Simulation summary

We ran DD-PBE0 on HSE06 geometries on a Ti–H defect pair (Ti_Al–Hᵢ) in wurtzite aluminum nitride in P6₃mc, No. 186 (charge -2, spin 1, about Cs symmetry, nucleus: Al with 4 N at 1.84 to 1.93 Å, 3.04 Å from the atom with the most spin, mean of 2 alike) (remark: the isotropic part lacks core polarization) and found that its a_iso(²⁷Al) is -1.86 MHz and its ²⁷Al anisotropic hyperfine constant b (A∥ = a + 2b) is 0.96 MHz.